optB88-vdW gives cubic Co3CrS4 [P-43m] a volume per atom of 16.8 A^3/atom.

rVV10 gives triclinic C20H17ClN2O4 [P1] (at 1.5 GPa) (remark: doubtful) an electron band mass of 5.47 m₀.

r²SCAN+rVV10 gives monoclinic AlAsIn3N3 [Pm] an average distance from the In site to the atoms in its nearest-neighbour shell of 2.184 angstrom.

HSE06 predicts that monoclinic ordered ZnS0.5Se0.25Te0.25 [Pm] ((001)-plane biaxial strain: -2.4%) has a unit-cell parameter a of 6.423 angstrom, a lattice parameter b of 3.915 angstrom, a cell length c of 7.082 angstrom, a D_calc of 4.962 g/cm³, a mean nearest-neighbor separation of 2.378 angstrom and a distance from selenium to the closest atom in its first coordination shell of 2.409 angstrom.

PBEsol gives Sr2MnNbO6 [Fm-3m] (started as Fm-3m) a DOS near E_F (about ±0.2 eV) of 0.207 states/eV per atom, a spin polarisation near the Fermi level of -92.42 % and a maximum local spin moment of 1.954 μB.

TM gives trigonal CEu2N2O2 [P-3m1] a DOS near E_F (about ±0.2 eV) of 1.188 states/eV per atom, a spin polarisation near the Fermi level of 100 % and a maximum local spin moment of 5.945 μB.

r²SCAN predicts that tetragonal As2Ta3 [P4/m] has a volume per atom of 17.0 A^3/atom.

r²SCAN+rVV10 gives monoclinic NbSe5W [P21/m] ((100)-plane biaxial strain: +0.8%) a unit-cell parameter a of 9.411 angstrom, a lattice parameter b of 3.474 angstrom, a cell length c of 10.33 angstrom, a D_calc of 7.181 g/cm³, a mean nearest-neighbor separation of 2.512 angstrom and a distance from tungsten to the closest atom in its first coordination shell of 2.510 angstrom.

HSE06 predicts that monoclinic ordered BaSn0.75Ge2.25 [Cm] (under uniaxial strain of -0.8% in the [001] direction) has a DOS near E_F (about ±0.4 eV) of 0.348 states/eV per atom, an energy difference ΔE with respect to the unstrained lattice of 0.333 meV/atom and a uniaxial normal stress (compression negative) of -0.551 GPa.

PET-OMat-S (machine-learned potential) gives orthorhombic CdHg2S2Se [Cmc21] a volume per atom of 27.9 A^3/atom.

optB88-vdW gives tetragonal ordered PbGe0.5Si0.5P2 [I-4] a volume per atom of 23.6 A^3/atom.

EAM (force field) predicts that cubic AuCo4Ta [F-43m] has a G_VRH of 63.47 GPa, a modulus of elasticity (Hill average) of 171.0 GPa, an elastic stiffness coefficient c11 of 251.6 GPa, an elastic stiffness coefficient c12 of 154.3 GPa, an elastic stiffness coefficient c44 of 75.84 GPa and a polycrystalline Poisson's ratio ν (Hill average) of 0.347.